DFT results

r²SCAN+rVV10 predicts that melt-quenched amorphous Si:H (10 at.% H, 2.267 g/cc) (remark: a learned potential made the glass) has a Young's modulus of 106.804 GPa, a mean bond length of 2.345 Å, a formation energy of 0.257 eV/atom and a pressure of 1.885 GPa. r²SCAN+rVV10 predicts that melt-quenched amorphous Si0.798N0.202:H (16 at.% H, 2.361 g/cc) (remark: a learned potential made the glass) has a Young's modulus of 117.734 GPa, a mean coordination of 3.796, a mean bond length of 2.155 Å, a formation energy of -0.118 eV/atom and a pressure of 1.343 GPa.